DFT results

The band of the Si-O stretch of OH bonded to Si (3 modes per cell) at the reacting site before the step O-H* + Si(nPr)(OMe)3 → O-Si(nPr)(OMe)2* + MeOH on amorphous SiO2 surface with 4.1 OH groups per nm² (1.5 nm² cell) was studied in GGA-PBEsol (remark: one small patch, and a learned potential made the glass), where its mean length of the stretching bonds equals 1.638 Å.
The band of the Si-N stretch of NH2 bonded to Si (mixed with the motion of the slab's own bonds; 5 modes per cell) at the reacting site before the step N-H* + Hf(NMe2)4 → N-Hf(NMe2)3* + HNMe2 on β-Si3N4(0001) functionalized with NH2 at 6.0/nm² and NH at 6.0/nm² (1.5 nm² cell) was studied in r2SCAN+rVV10, where its mean length of the stretching bonds equals 1.728 Å and its Cartesian force constant between the bond's two atoms (along the bond) equals 20.2 eV/Å².